Crystal  Space group  System  Functional  Remark  ⁹¹Zr anisotropic hyperfine coupling constant b (A∥ = a + 2b) [MHz]
monoclinic ZrO2  P21/c  Ta on Zr's site next to a vacancy of O, charge 0, spin 1/2, on the O site with 4 Zr at a mean 2.21 Å, about C1 symmetry, nucleus: Zr with 6 O at 2.04 to 2.31 Å, 3.32 Å from the atom with the most spin  DD-PBE0 on HSE06 geometries  hardly checked against measurements for such a metal; the isotropic part lacks core polarization  2.18